- initially bare Ru(0001), then modified (added Cl: 7.9 per nm²), recoil ejection of RuCl from the surface, kick along the outward normal to the group fragment of 1 Ru and 1 Cl as a whole with ligands that it shared with its neighbours, which has 9 Ru-Ru, 2 Ru-Cl and 2 Cl-Ru bonds to the surface and whose Ru lies 2.09 Å below the highest atom, 0.76 nm² cell at 0 K, one trajectory after a recoil of 10.08 eV: r2SCAN molecular dynamics greatest force pulling the fragment of 1 Ru and 1 Cl back 3.66 eV/Å, rise of the fragment of 1 Ru and 1 Cl at the greatest force 1.06 Å, angle of its flight from the normal (as the fragment of 1 Ru and 1 Cl comes clear) 17 degrees, kinetic energy of its lateral motion (as the fragment of 1 Ru and 1 Cl comes clear) 0.07 eV, kinetic energy of its rotation and vibration (as the fragment of 1 Ru and 1 Cl comes clear) 0.17 eV, kinetic energy of the slab (as the fragment of 1 Ru and 1 Cl comes clear) 1.23 eV